First-principles data

At the HSE06@PBE level, Ga3Al2PSb3As (Cm, No. 8) shows a calculated bandgap of 0.80 eV.